First-principles data

vdW-DF2 predicts that In2BiSbSe4 in P2/m has a softest optical mode frequency at q = 0 (negative if unstable) of -47.84 cm^-1.

DFT-HSE06 predicts that SiO2 in P6322 (+0.8% uniaxial strain along [0001]) has a softest optical mode frequency at q = 0 (negative if unstable) of 19.66 cm^-1.

PET-OMAD-S (machine-learned potential) gives SnMgNa$_2$Se$_4$ in I-4 (remark: doubtful: it relaxed to a cell whose proportions differ from the given one's by over 8%) a softest optical mode frequency at q = 0 (negative if unstable) of 58.19 cm^-1.

DFT-PBEsol predicts that ZnGe$_2$ in Fm-3m has a softest optical mode frequency at q = 0 (negative if unstable) of 76.94 cm^-1.

Stillinger-Weber (force field) predicts that Cd5HgTe6 in P31m has a softest optical mode frequency at q = 0 (negative if unstable) of 49.94 cm^-1.

DFT-PBEsol predicts that Zn$_2$Cd$_2$MgSe$_5$ in Imm2 (in the unit cell of MgCd$_2$Zn$_2$S$_5$) has a softest optical mode frequency at q = 0 (negative if unstable) of -31.99 cm^-1, a mean clamped-ion dielectric constant of 6.779 and a directionally averaged long-wavelength refractive index of 2.604.

DFT-r2SCAN gives InGaBAlP$_4$ in Pm a softest optical mode frequency at q = 0 (negative if unstable) of 67.43 cm^-1.

DFT-PBEsol predicts that GaCuZr$_6$ in Pm-3 has a softest optical mode frequency at q = 0 (negative if unstable) of 110.6 cm^-1, a λ$_e$-ph of 0.638 and an electronic mean free path ℓ at room temperature of 4.430 nm.